Calculations on Li4Ag4In intermetallic (I4/mmm, no. 139) with r2SCAN yield a theoretical E_g of 0.00 eV.

With r²SCAN (on a learned potential's structures, which DFT didn't relax again where its forces were small, with any size correction from that potential's own relaxations), we obtain for Sc2MoO6 (scandium molybdenum oxide) (P321, no. 150) (ion: H, by: interstitial, directions: 1) an interstitial H migration barrier along the lowest-energy path of 1.099 eV.

With r²SCAN+U, we obtain for pyrochlore Lu2Mn2O7 a cell volume per atom of 10.7 Å3/atom.

Calculations on TbTeBr (Pmmn) with rev-vdW-DF2 yield a ρ_calc of 5.84 g/cc and a signed distance to the hull of all other phases (positive above) of 31 meV atom⁻¹.

With r²SCAN+rVV10, we obtain for LaNiI (lanthanum nickel iodide) (P63/mmc, no. 194) (remark: the magnetic order is undecided) a magnetic moment per atom of 0.05 μB per atom.

Calculations on Ti5S8 (titanium sulfide) (C2/m, no. 12) with r2SCAN (remark: the magnetic order is undecided) yield a maximum on-site magnetic moment of 0.20 Bohr magnetons, a magnetization of 0.00 T, a Fermi-level spin polarization magnitude of 0.00 % and an E(lowest non-FM order) − E(FM) of -2 meV per magnetic atom.

Calculations on Ba2InSbTe5 (Pnma, no. 62) with HSE06 yield a theoretical E_g of 1.24 eV.

With r2SCAN, we obtain for La5Pb3 (P63/mcm) an incompressibility of 46 GPa.